Calculated properties

| compound | space group | system | method | result |
|---|---|---|---|---|
| ZnCd$_{5}$SSe$_{5}$ | R3 | biaxially strained by +0.5% in the (0001) plane | DFT (r2SCAN) | energy relative to the unstrained cell 0.392 meV/atom; mean in-plane stress, positive in tension 0.457 GPa |
| copper zinc tin sulfide (Cu$_{2}$ZnSnS$_{4}$) | I-4 | biaxially strained by +1.2% in the (001) plane | BEEF-vdW | energy relative to the unstrained cell 1.276 meV/atom; mean in-plane stress, positive in tension 0.871 GPa |
| AuAgBr$_{2}$Cl$_{2}$ | P-1 | biaxially strained by -3% in the (001) plane | rVV10 | energy relative to the unstrained cell 3.739 meV/atom; mean in-plane stress, positive in tension -0.807 GPa |
| ZrS$_{2}$Br$_{2}$ | C2/m | (001) biaxial strain, ε$_{∥}$ = +2%, ε$_{⊥}$ = 0 | BEEF-vdW | energy relative to the unstrained cell 4.908 meV/atom; mean in-plane stress, positive in tension 1.398 GPa |
| ordered CuScS$_{0.5}$Te$_{1.5}$ | C2 | biaxially strained by +1% in the (100) plane | DFT (r2SCAN) | energy relative to the unstrained cell 1.326 meV/atom; mean in-plane stress, positive in tension 0.894 GPa |
| PtS | P42/mmc | -0.5% uniaxial strain along [100] | DFT (PBEsol) | energy relative to the unstrained cell 0.293 meV/atom; uniaxial stress, positive in tension -0.761 GPa |
| ThSi2-type yttrium disilicide | - | uniaxially strained by +3% along [100] | PET-OMat-S (machine-learned potential) | energy relative to the unstrained cell 1.968 meV/atom; uniaxial stress, positive in tension 1.195 GPa |
| ordered Ge$_{0.6}$Si$_{0.4}$ | R-3m | biaxially strained by +1.5% in the (0001) plane | Tersoff (force field) | energy relative to the unstrained cell 5.807 meV/atom; mean in-plane stress, positive in tension 2.819 GPa |
| ilmenite-type MnNiO3 | R-3 | -2% biaxial strain in the (0001) plane | PET-OMat-S (machine-learned potential) | energy relative to the unstrained cell 8.741 meV/atom; mean in-plane stress, positive in tension -7.274 GPa |
| Ni-Cu compound NiCu$_{4}$ | I4/m | biaxially strained by -1.2% in the (001) plane | EAM (force field) | energy relative to the unstrained cell 1.616 meV/atom; mean in-plane stress, positive in tension -1.895 GPa |
| Ag2PbO2 | C2/c | +2.4% biaxial strain in the (010) plane | DFT (PBEsol) | energy relative to the unstrained cell 5.127 meV/atom; mean in-plane stress, positive in tension 1.993 GPa |
| ordered Mg$_{0.4}$Zn$_{0.6}$S$_{0.8}$Te$_{0.2}$ | R3m | (0001) biaxial strain, ε$_{∥}$ = +1.5%, ε$_{⊥}$ = 0 | SevenNet-0 (machine-learned potential) | energy relative to the unstrained cell 4.025 meV/atom; mean in-plane stress, positive in tension 1.785 GPa |
| Zr$_{2}$N$_{2}$Te | P6$_{3}$/mmc | biaxially strained by +1% in the (0001) plane | PET-MAD-S 1.6 (machine-learned potential) | energy relative to the unstrained cell 2.861 meV/atom; mean in-plane stress, positive in tension 2.693 GPa |
| Ta4FeCo | I422 | +4.5% shear strain between [110] and [001] | EAM (force field) | energy relative to the unstrained cell 5.263 meV/atom; shear stress 2.420 GPa |
| ordered InP$_{0.25}$Sb$_{0.75}$ | R3m | biaxially strained by -1.5% in the (0001) plane | PET-OMAD-S (machine-learned potential) | energy relative to the unstrained cell 3.929 meV/atom; mean in-plane stress, positive in tension -1.338 GPa |
| ordered In$_{0.5}$Al$_{0.25}$Ga$_{0.25}$As$_{0.5}$Sb$_{0.5}$ | Pm | (001) biaxial strain, ε$_{∥}$ = +3%, ε$_{⊥}$ = 0 | DFT (PBEsol) | energy relative to the unstrained cell 18.53 meV/atom; mean in-plane stress, positive in tension 3.296 GPa |